Computed values

Compound & Space group & Theory & VRH Poisson's ratio & Speed of sound (longitudinal, polycrystalline) [km s⁻¹] & Transverse sound velocity v$_{t}$ of the polycrystalline aggregate [km s⁻¹] & Debye temperature derived from elastic moduli [K] \\
\hline
cubic TiNbRu$_{2}$ & Fm$\bar{3}$m, cubic & LDA & 0.371 & 6.027 & 2.728 & 375.2 \\
RbKS & F-43m & PBEsol & 0.306 & 3.508 & 1.854 & 188.2 \\